At the r2SCAN meta-GGA level, CuPt-ordered In2AsSb(11-20) surface in R3m (11.1 Å thick film) shows an ionization potential (IP) of 4.88 eV.
According to GGA-PBE, tetragonal ScYN2(110) surface in P4/mmm (7.1 Å thick film) has an ionization potential (IP) of 3.15 eV.